| crystal | symmetry | system | method | calculated band gap [eV] |
|---|---|---|---|---|
| monoclinic C<sub>3</sub>ClN | P2<sub>1</sub>/m | at 3 GPa | HLE16 | 4.05 |